1. gas-phase reaction Al(hfac)I2 → AlI2 + hfac, hfac: hexafluoroacetylacetonate: ωB97M-V//PBE0-D3(BJ) (remark: not checked against measurements) ΔrH(298 K) 552.6 kJ/mol
2. the gas-phase reaction HfCpCl3 + Si(O)(OSiH3)2 → Hf(OSiCl(OSiH3)2)CpCl2, second reactant: a molecular model of a silanone, which is an Si=O; surface modeled: silica: r2SCAN-D4//ωB97X-D3(BJ) (remark: not checked against measurements) ΔrH(298 K) -288.8 kJ/mol
3. gas-phase reaction Ga(iPr)3 + NH3 → Ga(iPr)2(NH2) + C3H8: ωB97M(2)//PBE0-D3(BJ) (remark: not checked against measurements) ΔH_rxn at 298 K -77.2 kJ/mol
4. the gas-phase reaction SnH3(CF3) → SnH2 + CHF3: r2SCAN-D4//PBE0-D3(BJ) (remark: not checked against measurements) ΔH_rxn at 298 K 49.0 kJ/mol
5. the gas-phase reaction CH2CHCHCCH2 → CH2CHCHCCH + H: RPBE//PBE0-D3(BJ) ΔrH(298 K) 331.4 kJ/mol
6. gas-phase reaction Al(N(CH3)2)(C2H5)2 → Al(C2H5)2 + N(CH3)2: rev-vdW-DF2//PBE0-D3(BJ) (remark: not checked against measurements) ΔrH(298 K) 370.2 kJ/mol
7. gas-phase reaction GeH3(NEt2) → GeH4 + EtN=CHMe: CCSD(T)//PBE0-D3(BJ) (remark: not checked against measurements) ΔH_rxn at 298 K 64.3 kJ/mol
8. Hf(CH3O)4 + Si2H6 → Hf(CH3O)3(SiH3) + SiH3OCH3 (silylation, gas phase): CCSD(T)//ωB97X-D3(BJ) (remark: not checked against measurements) ΔrH(298 K) 68.3 kJ/mol
9. gas-phase reaction O2 → 2 O: PBE0-D3(BJ) (remark: not checked against measurements) ΔrH(298 K) 512.8 kJ/mol, entropy of reaction at 298 K and 1 bar 117 J/(mol K)
10. the gas-phase ligand exchange NbI5 + Al(CH3)3 → Nb(CH3)I4 + Al(CH3)2I: CCSD(T)//ωB97X-D3(BJ) (remark: not checked against measurements) ΔrH(298 K) -32.2 kJ/mol
11. gas-phase reaction BEt3 + HF → BEt2F + C2H6: ωB97M-V//PBE0-D3(BJ) ΔH_rxn at 298 K -147.2 kJ/mol, reaction Gibbs energy, ΔrG, at T = 298 K and p = 1 bar -154 kJ/mol, reaction Gibbs energy, ΔrG, at T = 500 K and p = 1 bar -158 kJ/mol, reaction Gibbs energy, ΔrG, at T = 700 K and p = 1 bar -162 kJ/mol
12. the gas-phase reaction ZnH(NEt2) → Zn + HNEt2: ωB97M(2)//PBE0-D3(BJ) (remark: not checked against measurements) ΔH_rxn at 298 K 10.1 kJ/mol